Computed values

[LDA] 8-formula-unit perovskite CaTiO3 cell containing 2 K substituted for Ca and 1 vacant O site, lowest in energy of the configurations tested, no applied stress, space group Pm, referred to pseudocubic axes a ≤ b ≤ c (remark: not checked against measurements; the perovskite cell's tilts and polarity may come from its cation order; includes local shifts around the defects): polar displacement parallel to a averaged over titanium sites = 0.000 Å, mean Ti polar displacement ⟨ub⟩ = 0.016 Å, c component of the average Ti polar displacement = 0.056 Å
[PBEsol] rutile-phase TiO2 containing 1 Pb in place of Ti and 2 F in place of O per 16 formula units, stress-free C2 cell, most stable atomic arrangement found, axes from the ideal rutile unit cell (a ≤ b) (remark: not checked against measurements; the rutile cell can't hold a distortion that may lower it; undoped rutile TiO2 comes out much too soft; includes local shifts around the defects): polar displacement parallel to a averaged over titanium sites = 0.007 Å, mean Ti polar displacement ⟨ub⟩ = 0.007 Å, c component of the average Ti polar displacement = 0.000 Å
[LDA] perovskite BaTiO3 with 1 Nd for Ba and 1 Al for Ti in 8 formula units, one quasi-random cell, stress-free, space group R3m, pseudocubic axes a ≤ b ≤ c (remark: not checked against measurements; includes local shifts around the defects): polar displacement parallel to a averaged over titanium sites = 0.042 Å, mean Ti polar displacement ⟨ub⟩ = 0.042 Å, c component of the average Ti polar displacement = 0.042 Å
[LDA] perovskite CaTiO3 with 1 Zn_Ti and 2 Ta_Ti substitutions in 8 formula units, most favorable arrangement found, cell and ions relaxed, space group P1, referred to pseudo-cubic axes a ≤ b ≤ c (remark: not checked against measurements; includes local shifts around the defects): polar displacement parallel to a averaged over titanium sites = 0.008 Å, mean Ti polar displacement ⟨ub⟩ = 0.000 Å, c component of the average Ti polar displacement = 0.038 Å
[LDA] perovskite CaTiO3 with 1 Mg for Ti and 1 W for Ti in 8 formula units, lowest arrangement found, stress-free, space group P1, pseudocubic axes a ≤ b ≤ c (remark: not checked against measurements; includes local shifts around the defects): polar displacement parallel to a averaged over titanium sites = 0.011 Å, mean Ti polar displacement ⟨ub⟩ = 0.000 Å, c component of the average Ti polar displacement = 0.021 Å
[PBEsol] anatase TiO2 supercell of 16 formula units with 2 In and 1 W substituting for Ti, lowest in energy of the arrangements tried, cell shape and volume relaxed, space group C2, parent anatase cell axes with a ≤ b (remark: not checked against measurements; includes local shifts around the defects): polar displacement parallel to a averaged over titanium sites = 0.010 Å, mean Ti polar displacement ⟨ub⟩ = 0.010 Å, c component of the average Ti polar displacement = 0.000 Å
[PBEsol] rutile TiO2 with 1 La for Ti and 1 P for Ti in 16 formula units, lowest arrangement found, stress-free, space group P1, the ideal rutile cell's axes a ≤ b (remark: not checked against measurements; the rutile cell is partly reconstructed; the rutile cell can't hold a distortion that may lower it; undoped rutile TiO2 comes out much too soft; includes local shifts around the defects): polar displacement parallel to a averaged over titanium sites = 0.064 Å, mean Ti polar displacement ⟨ub⟩ = 0.086 Å, c component of the average Ti polar displacement = 0.084 Å
[LDA] 8-formula-unit perovskite SrTiO3 cell containing 2 Na in place of Sr and 1 vacant O site, lowest in energy of the configurations tested, no applied stress, space group Pm, referred to pseudocubic axes a ≤ b ≤ c (remark: not checked against measurements; its symmetry isn't settled; omits the quantum motion that keeps real SrTiO3 non-polar; includes local shifts around the defects): polar displacement parallel to a averaged over titanium sites = 0.007 Å, mean Ti polar displacement ⟨ub⟩ = 0.043 Å, c component of the average Ti polar displacement = 0.000 Å